DFT results

murchisite (Cr5S6) in P-31c, Cr and S on each other's sites, charge: 0 by DFT (r2SCAN) (remark: ends as another defect, in which an exchanged atom lies far from the site that it was given) → swap energy ΔE_swap for two nearby atoms 5.50 eV
orthorhombic VIr, iridium–vanadium anti-site defect pair, charge: 0 by DFT (r2SCAN) → swap energy ΔE_swap for two nearby atoms 1.92 eV
ZrOS in P213, O and S on each other's sites, charge: 0 by DFT (r2SCAN) → swap energy ΔE_swap for two nearby atoms 2.62 eV
hexagonal Hf-Co-Ga compound Hf6CoGa2 in P-62m, cobalt–gallium anti-site defect pair, charge: 0 by DFT (r2SCAN) → swap energy ΔE_swap for two nearby atoms 1.17 eV
orthorhombic magnesium vanadium oxide (MgV2O5) in Cmcm, magnesium–vanadium anti-site defect pair, charge: 0 by r²SCAN+U → swap energy ΔE_swap for two nearby atoms 0.80 eV
o-Mo9Se11, molybdenum–selenium anti-site defect pair, charge: 0 by DFT (r2SCAN) (remark: ends as another defect, in which an exchanged atom lies far from the site that it was given) → swap energy ΔE_swap for two nearby atoms 3.72 eV
orthorhombic calcium aluminum fluoride (Ca2AlF7) in Pnma, aluminum–calcium anti-site defect pair, charge: 0 by DFT (r2SCAN) → swap energy ΔE_swap for two nearby atoms 2.65 eV
Mg2CrTaN4 in P2/m, Cr and Ta on each other's sites, charge: 0 by DFT (r2SCAN) → swap energy ΔE_swap for two nearby atoms -0.25 eV
CoN in F-43m, Co and N on each other's sites, charge: 0 by DFT (r2SCAN) → swap energy ΔE_swap for two nearby atoms 5.04 eV
triclinic silver dichromate in P-1, silver–chromium anti-site defect pair, charge: 0 by DFT (r2SCAN) → swap energy ΔE_swap for two nearby atoms 3.89 eV
orthorhombic MnCoGe, cobalt–manganese anti-site defect pair, charge: 0 by DFT (r2SCAN) → swap energy ΔE_swap for two nearby atoms 1.37 eV
orthorhombic calcium selenate in Cmce, oxygen–selenium anti-site defect pair, charge: 0 by DFT (r2SCAN) (remark: ends as another defect, in which an exchanged atom lies far from the site that it was given) → swap energy ΔE_swap for two nearby atoms 9.82 eV
MgCN2 in R-3m, C and N on each other's sites, charge: 0 by DFT (r2SCAN) → swap energy ΔE_swap for two nearby atoms 3.10 eV
orthorhombic Ta-Nb compound TaNb15 in Cmmm, niobium–tantalum anti-site defect pair, charge: 0 by DFT (r2SCAN) → swap energy ΔE_swap for two nearby atoms -0.02 eV
anti-post-perovskite V3PN, nitrogen–phosphorus anti-site defect pair, charge: 0 by DFT (r2SCAN) → swap energy ΔE_swap for two nearby atoms 2.94 eV
trigonal strontium aluminum silicide (SrAl2Si2) in P-3m1, aluminum–silicon anti-site defect pair, charge: 0 by DFT (r2SCAN) → swap energy ΔE_swap for two nearby atoms 1.79 eV
triclinic gallium aluminum oxide (GaAl3O6) in P-1, aluminum–gallium anti-site defect pair, charge: 0 by DFT (r2SCAN) → swap energy ΔE_swap for two nearby atoms 0.01 eV
orthorhombic Ca-Ag compound CaAg in Cmcm, silver–calcium anti-site defect pair, charge: 0 by DFT (r2SCAN) → swap energy ΔE_swap for two nearby atoms 1.75 eV
trigonal zirconium tungstate in P-3m1, tungsten–zirconium anti-site defect pair, charge: 0 by r²SCAN+rVV10 → swap energy ΔE_swap for two nearby atoms 3.12 eV
tetragonal barium iridium oxide (Ba2IrO4) in I4/mmm, barium–iridium anti-site defect pair, charge: 0 by DFT (r2SCAN) (remark: ends as another defect, in which an exchanged atom lies far from the site that it was given) → swap energy ΔE_swap for two nearby atoms 5.79 eV
orthorhombic lanthanum nickel germanide (La3Ni4Ge4) in Immm, germanium–nickel anti-site defect pair, charge: 0 by DFT (r2SCAN) → swap energy ΔE_swap for two nearby atoms 0.75 eV
wurtzite zinc telluride, tellurium–zinc anti-site defect pair, charge: 0 by r²SCAN+rVV10 → swap energy ΔE_swap for two nearby atoms 5.49 eV
hexagonal Y4SnGeN2 in P-6m2, germanium–tin anti-site defect pair, charge: 0 by DFT (r2SCAN) (remark: Another defect let the crystal relax to a form that is 4 meV per atom lower, so the crystal may be unstable, though in a metal so small a gain may come from the sampling of k-points) → swap energy ΔE_swap for two nearby atoms 0.19 eV
orthorhombic Ca-Rh-Ga compound Ca3Rh2Ga3 in Pnma, gallium–rhodium anti-site defect pair, charge: 0 by DFT (r2SCAN) → swap energy ΔE_swap for two nearby atoms 1.23 eV